Simulation summary

| crystal | case | functional | remark | result |
|---|---|---|---|---|
| Ga vacancy (V_Ga) near the interface of an a-HfO<sub>2</sub> film on a-InGa<sub>3</sub>Zn<sub>2</sub>O<sub>8</sub> | 3.0 Å deep in a-InGa<sub>3</sub>Zn<sub>2</sub>O<sub>8</sub>, measured from interface 1 | HISS | one site in one model; the glass itself may hold the carrier; the defect moves or rebonds away from this site; includes a wider rearrangement of the stack; the same calculation in HSE06 missed its lab check | transition level above valence band of amorphous InGa3Zn2O8 (+3/+2) 0.28 eV |
| oxygen-vacancy–hydrogen complex near the interface of an amorphous Al<sub>2</sub>O<sub>3</sub> film on amorphous InGa<sub>3</sub>Zn<sub>2</sub>O<sub>8</sub> | 0.8 Å deep in a-InGa<sub>3</sub>Zn<sub>2</sub>O<sub>8</sub>, measured from interface 2 | r2SCAN meta-GGA | one site in one model; one charge is only metastable; the glass itself may hold the carrier; the passivant doesn't stay bonded at the defect; includes a wider rearrangement of the stack; the same calculation in HSE06 missed its lab check | transition level above valence band of amorphous InGa3Zn2O8 (+3/+1) 2.27 eV |